Calculated properties

- Mg₂BiSe (#166): r2SCAN meta-GGA lightness in the CIE L*a*b* color space 72, a* value -3, color parameter b* 16, chroma in the CIE L*a*b* colour space 16
- Sr2AuIn6 (P-3m1): r2SCAN meta-GGA lightness in the CIE L*a*b* color space 84, a* value 0.00, color parameter b* 5, chroma in the CIE L*a*b* colour space 5
- Zr4Ni3Ir (Pmm2): r2SCAN meta-GGA lightness in the CIE L*a*b* color space 79, a* value 1, color parameter b* 4, chroma in the CIE L*a*b* colour space 4
- Ho₃Pt₄ (#148): r2SCAN meta-GGA lightness in the CIE L*a*b* color space 79, a* value -2, color parameter b* 5, chroma in the CIE L*a*b* colour space 6
- SrCa₂Sn₉ (#123): r2SCAN meta-GGA lightness in the CIE L*a*b* color space 93, a* value -1, color parameter b* 3, chroma in the CIE L*a*b* colour space 3
- Hf2OsH2 (I4/mmm): r2SCAN meta-GGA lightness in the CIE L*a*b* color space 72, a* value -1, color parameter b* 1, chroma in the CIE L*a*b* colour space 2
- Tb₅Au₂Bi (#140): r2SCAN meta-GGA lightness in the CIE L*a*b* color space 73, a* value 2, color parameter b* 9, chroma in the CIE L*a*b* colour space 9
- TiW4Cr (C2/m): r2SCAN meta-GGA lightness in the CIE L*a*b* color space 80, a* value 0.00, color parameter b* 1, chroma in the CIE L*a*b* colour space 1
- BaAgIn2Ge (Imm2): r2SCAN meta-GGA lightness in the CIE L*a*b* color space 79, a* value -1, color parameter b* 1, chroma in the CIE L*a*b* colour space 2
- Fe₆Si (#166): r2SCAN meta-GGA lightness in the CIE L*a*b* color space 78, a* value 1, color parameter b* 3, chroma in the CIE L*a*b* colour space 3
- CaNiAl₆ (#123): r2SCAN meta-GGA lightness in the CIE L*a*b* color space 79, a* value -3, color parameter b* -4, chroma in the CIE L*a*b* colour space 5
- Ba₄Sc₃UO₁₂ (#229): r2SCAN meta-GGA lightness in the CIE L*a*b* color space 42, a* value -2, color parameter b* -6, chroma in the CIE L*a*b* colour space 7